Simulation summary

rhombohedral VB2 (R-3m), ε = +1.6% along [0001], all other strain components zero | vdW-DF3-opt1 | density of states within about 0.2 eV of the Fermi level 0.206 states/eV per atom